First-principles data

We ran r²SCAN on an O atom (bonded to 2 Ga and 2 Zn; 2.96 Å from the defect) at an O vacancy (charge +2; the missing O was bonded to 3 Ga; nearest metals Ga at 2.0 Å, Ga at 2.2 Å, Ga at 2.2 Å, Ga at 3.1 Å and Ga at 3.6 Å) in amorphous GaZnO_x (Ga/Zn = 5/1) (remark: not checked against measurements; a learned potential made the glass; without the cell's charged background, about 0.2 eV higher per unit of positive charge; with the core hole its sign may differ) and found that its initial-state O 1s binding-energy shift (relative to its element's mean in the defect-free film) is 0.73 eV and its initial-state O 1s binding-energy shift (relative to the same atom without the defect) is 0.37 eV.

When an O atom (bonded to 3 In; to 2 In and 2 Zn without the defect; 1.76 Å from the defect) at an O vacancy with two H 4.3 Å away (charge 0; as two H on metals; the missing O was bonded to 4 In; the metals nearest to the vacant site are In at 2.2 Å, In at 2.7 Å, In at 2.7 Å, In at 2.9 Å and Zn at 3.0 Å) in amorphous InZnO_x (In/Zn = 1/2) is calculated with r²SCAN (remark: not checked against measurements; a learned potential made the glass; includes a lasting rearrangement of the glass; with the core hole its sign may differ), the initial-state O 1s binding-energy shift (relative to its element's mean in the defect-free film) is -0.29 eV and the initial-state O 1s binding-energy shift (relative to the same atom without the defect) is -0.63 eV.

When an O atom (bonded to 2 Ga and 1 Zn; 3.19 Å from the defect) at an O vacancy (charge +2; the missing O was bonded to 2 Ga and 2 Zn; nearest metals Ga at 2.1 Å, Ga at 2.3 Å, Zn at 2.4 Å, Zn at 2.7 Å and Ga at 3.6 Å) in amorphous GaZnO_x (Ga/Zn = 2/1) is calculated with r²SCAN (remark: not checked against measurements; a learned potential made the glass; without the cell's charged background, about 0.2 eV higher per unit of positive charge; with the core hole its sign may differ), the initial-state O 1s binding-energy shift (relative to its element's mean in the defect-free film) is 0.21 eV and the initial-state O 1s binding-energy shift (relative to the same atom without the defect) is 0.18 eV.

We ran r²SCAN on an O atom (bonded to 2 In and 1 Ga; 3.53 Å from the defect) at an O vacancy (charge +2; the missing O was bonded to 1 In and 2 Ga; nearest metals Ga at 2.4 Å, In at 2.5 Å, Ga at 2.5 Å, In at 3.1 Å and Ga at 3.6 Å) in amorphous InGaO_x (In/Ga = 1/2) (remark: not checked against measurements; a learned potential made the glass; includes a lasting rearrangement of the glass; without the cell's charged background, about 0.2 eV higher per unit of positive charge; with the core hole its sign may differ) and found that its initial-state O 1s binding-energy shift (relative to its element's mean in the defect-free film) is 0.14 eV and its initial-state O 1s binding-energy shift (relative to the same atom without the defect) is 0.24 eV.